According to r2SCAN, NiAgIn4 (space group P4/mmm) has a density of states within about 0.2 eV of the Fermi level of 0.351 states/eV per atom, a Drude plasma energy (mean over directions) of 6.967 eV, a Drude plasma energy (in the basal plane) of 7.253 eV, a Drude plasma energy (along c) of 6.357 eV, a resistivity times mean free path, ρλ (mean over directions) of 11.08 10⁻¹⁶ Ω m² and a resistivity times mean free path, ρλ (in the basal plane) of 10.38 10⁻¹⁶ Ω m².